MgIn₅Se₈ (I4̄m2, #119), Va(In)⁰ (4-fold site), relative to the pure elements, supercell of 28 atoms | OFR2 (remark: doubtful: it includes the strain energy of another functional's geometry) | E_form 1.21 eV